With DFT-r2SCAN, we obtain for Sc2Sr3Si3O12 (Ia-3d, no. 230) a net spin moment of 0.00 μ_B/atom.
With AMSET without the carriers' screening of phonons (r²SCAN's bands fitted to HSE06's, with spin-orbit coupling), we obtain for AlInAuAgTe4 (I-4, no. 82) (temperature: 300, bands: hse06, carriers: electrons, doping: 19) an electron mobility at 300 K (AMSET) of 745 cm2/V·s, an AMSET-calculated n-type mobility at 300 K along the axis with the second-highest mobility of 745 cm2/V·s, a ratio of POP to total scattering rate for electrons in the pristine crystal at T = 300 K of 96 %, a polar optical phonon scattering rate of electrons in the pure crystal at 300 K of 21.4 per ps, an electron mobility at n = 10¹⁹ cm⁻³ and 300 K (AMSET) of 401 cm2/V·s and an electrical conductivity at an electron concentration of 10¹⁹ cm⁻³ and 300 K (AMSET) of 642 S/cm.
Calculations on In3Ag (Pm-3m, no. 221) with DFT-PBEsol yield a shear modulus of elasticity of 2 GPa and an elastic modulus of 5 GPa.
With r²SCAN+U, we obtain for infinite-layer CuCaO2 a frequency of the lowest Γ-point optical mode of 120 cm⁻¹.
Calculations on BAs (boron monoarsenide) (P63mc, no. 186) with DFT-r2SCAN yield a ρ_calc of 5.21 g/cm^3, an energy above the convex hull of competing phases of 22 meV per atom and an atomisation energy per atom of 4.63 eV atom⁻¹. In experiments on BAs (F-43m), the density is 5.22 g/cm³.
Calculations on the (103) surface of KInSb4 (Pnma) with DFT-r2SCAN yield a surface formation energy of 0.44 J/m^2.
With r²SCAN with independent particles and HSE06's gap, at long wavelengths, we obtain for AgCa2O3 (Aem2, no. 39) an IPA birefringence Δn(0) in the static limit of 1.856 and a zero-frequency IPA refractive index n(0) of 3.01.
Calculations on V6SnO8F6 (C2/m, no. 12) with DFT-r2SCAN yield a heat of formation of -2.76 eV atom⁻¹.
With DFT-PBEsol, we obtain for AlIr5Hf2B2 (P4/mbm, no. 127) an atomic volume of 13.4 Å3/atom.
Calculations on CdAuPd2 (P4/mmm, no. 123) with DFT-r2SCAN yield a r2SCAN square-wire resistivity ρ (w = 8 nm, T = 300 K) of 17.5 uOhm cm.
Calculations on Tl3AsO4 (thallous arsenate) (P63, no. 173) with DFT-r2SCAN yield a ρ_calc of 7.24 g/cm^3, an energy above the convex hull of competing phases of -91 meV per atom and an atomisation energy per atom of 3.72 eV atom⁻¹.
With rev-vdW-DF2, we obtain for Bi2Sb2C3H6Te5Cl2 (P-1, no. 2) an atomic volume of 22.3 Å3/atom.
With DFT-r2SCAN, we obtain for the (210) surface plane of OsTaP (Pnma, no. 62) an E_vac − E_F of 4.54 eV.
With DFT-r2SCAN, we obtain for GaZnKSi3As2Se (P3m1, no. 156) a ρ_calc of 3.89 g/cm^3, an energy above the convex hull of competing phases of 86 meV per atom and an atomisation energy per atom of 3.47 eV atom⁻¹.
With r²SCAN+U, we obtain for MoPO4 (Cmcm, no. 63) (temperature: 300) (remark: without scattering by spins) a maximum directional κ_L at 300 K from the r2SCAN+U phonon Boltzmann transport equation of 31.94 W/(m·K), an average lattice thermal conductivity of the isotopically pure crystal at 300 K (BTE, r2SCAN+U) of 26.38 W/(m·K), a lattice thermal conductivity along the a axis at 300 K from the Boltzmann transport equation with r2SCAN+U of 31.94 W/(m·K), a lattice thermal conductivity along the b axis at 300 K (BTE, r2SCAN+U) of 19.54 W/(m·K) and a r²SCAN+U Boltzmann transport lattice thermal conductivity κ_lat along [001] at 300 K of 24.92 W/(m·K).
With DFT-PBEsol, we obtain for Cu5LiCs2Se6 (P42/nnm, no. 134) (wavelength: 555, thickness: 200) a b* of -12, a metric chroma (C*) of 23, a solar absorptance α_s (flat surface) of 64 %, a light transmittance τ_v of a layer of thickness 200 nm under daylight illumination of 11 %, a photon-energy span of the hyperbolic band of 0.00 eV and a reflectance contrast between polarisations at 555 nm of 0 points.